| crystal | symmetry | method | volume [Å³ per atom] |
|---|---|---|---|
| tetragonal SrCaAl4Te8 | P422, tetragonal | r2SCAN+rVV10 | 32 |
| Ta2Si3As | Cmcm | DFT (r2SCAN) | 16 |
| tetragonal RhAl2 | I4/mmm, tetragonal | DFT (PBEsol) | 14 |
| cubic Zr6TaAlC8 | Fm-3m, cubic | DFT (r2SCAN) | 12 |